DFT results

## Sc2LiAgSe4 in Ima2
r2SCAN meta-GGA results
theoretical band-gap energy: 0.95 eV

## Cu7Pt3 in No. 2, neutral Cu vacancy (site 1 of 4), supercell of 30 atoms
r2SCAN meta-GGA results
average DOS within approximately ±0.4 eV of the Fermi level: 0.484 states/eV per atom

## ZnCd5S5Te in No. 8
DFT (PBEsol) results
formation energy per atom: -0.60 eV/atom

## InGa3AlP5 in Imm2, As substituting for P (site 3 of 5), 10% As
r2SCAN meta-GGA results
theoretical widest band gap in the vicinity of the Fermi level: 1.628 eV
theoretical electronic gap between occupied and empty levels: 1.628 eV

## Ti4HfN5 in No. 139, Bi-for-Hf substitution, 1/5 substitution
TM results
remark: doubtful: it includes the strain energy of another functional's geometry
energy of substitution: 8.79 eV

## ScInO3 in R3, F substituting for O (site 2 of 2), 1 in 24
r2SCAN meta-GGA results
theoretical widest band gap in the vicinity of the Fermi level: 2.961 eV
theoretical electronic gap between occupied and empty levels: 0.000 eV

## Cd2SSe in Pmm2, Cl substituting for S (site 2 of 2), 1 in 6
DFT (PBEsol) results
energy of substitution: 0.48 eV

## SrLiP in No. 194, (11-20)-oriented surface, thickness t = 8.7 Å
AM05 results
valence band maximum below the vacuum level: 2.78 eV